Simulation summary

Calculations on Cu(Ge) in germanium (Ge) (at the measured lattice, charge -2, spin 1/2, about Cs symmetry, nucleus: Cu with 4 Ge at 2.30 to 2.35 Å, part of the defect, 2.35 Å from the atom with the most spin) with r2SCAN on HSE06 geometries (remark: transition-metal guests' couplings missed their lab check; probably depends on the cell's size; sensitive to the k-mesh; much of the isotropic part may be the PAW potential's error; rough, as it's sensitive to the k-mesh; the orbital term is left out, and may be large) yield an isotropic ⁶³Cu hyperfine coupling a of -31.5 MHz.